Simulation summary

Fm-3m NdTe(100) on I-42d CuInTe2(110), fit 2 was studied in r2SCAN+rVV10, where its shortest interfacial contact distance equals 2.69 Å and its interface dipole barrier equals -1.22 eV. Pt2Si(100) [I4/mmm] deposited on Ba3P4(110) [Fdd2] was studied in r2SCAN+rVV10, where its shortest interfacial contact distance equals 2.36 Å. Fm-3m Ag(110) on P-1 Te3SeO8(001) was studied in r2SCAN+rVV10, where its shortest interfacial contact distance equals 2.41 Å and its interface dipole barrier equals 0.640 eV. MoSi2(110) [I4/mmm] deposited on InGa3N4(010) [Cm] [wurtzite (11-20)] was studied in r2SCAN+rVV10, where its shortest interfacial contact distance equals 1.81 Å and its interface dipole barrier equals 0.0206 eV. Fm-3m Ca(110) on P63/mmc MgMoN2(10-12) was studied in r2SCAN+rVV10, where its shortest interfacial contact distance equals 2.30 Å and its interface dipole barrier equals -1.51 eV. SrAg5(10-10) [P6/mmm] deposited on ZnGa2Se4(100) [I-4] was studied in r2SCAN+rVV10, where its shortest interfacial contact distance equals 2.60 Å and its interface dipole barrier equals -2.17 eV. AlP(110) [F-43m] deposited on Ge(100) [Fd-3m], fit 4 was studied in r2SCAN+rVV10, where its shortest interfacial contact distance equals 2.32 Å and its interface dipole barrier equals -0.0195 eV. Within r2SCAN+rVV10, P-6m2 WN(10-10) on Fddd Sc2Te3(001) is found to have a shortest interfacial contact distance of 2.33 Å and an interface dipole barrier of -0.0274 eV. Pt(110) [Fm-3m] deposited on YSF(10-10) [P63/mmc] was studied in r2SCAN+rVV10, where its shortest interfacial contact distance equals 2.28 Å and its interface dipole barrier equals 0.725 eV. Within r2SCAN+rVV10, P63/mmc La(0001) on P2/c YTaO4(001) is found to have a shortest interfacial contact distance of 2.32 Å and an interface dipole barrier of -0.254 eV. Within r2SCAN+rVV10, Fm-3m Co2FeGa(100) on I41/a BaMoO4(001) is found to have a shortest interfacial contact distance of 1.91 Å and an interface dipole barrier of 0.652 eV. ZrGe2(010) [Cmcm] deposited on SnTe(110) [Fm-3m] was studied in r2SCAN+rVV10, where its shortest interfacial contact distance equals 2.79 Å and its interface dipole barrier equals -0.538 eV. Within r2SCAN+rVV10, VIr3(110) [Pm-3m] deposited on ErNiSb(110) [F-43m] is found to have a shortest interfacial contact distance of 2.48 Å and an interface dipole barrier of 0.989 eV. Ir3Si4(100) [Pnma] deposited on Ta2O5(100) [C2/c] was studied in r2SCAN+rVV10, where its shortest interfacial contact distance equals 1.69 Å and its interface dipole barrier equals 0.000289 eV. Within r2SCAN+rVV10, I4/mmm NbGa3(112) on Pmc21 AlInN2(010) [wurtzite (10-10)] is found to have a shortest interfacial contact distance of 2.01 Å and an interface dipole barrier of 0.563 eV. Within r2SCAN+rVV10, Fm-3m Pb(110) on P3121 GaPO4(10-12) is found to have a shortest interfacial contact distance of 2.29 Å and an interface dipole barrier of -3.30 eV.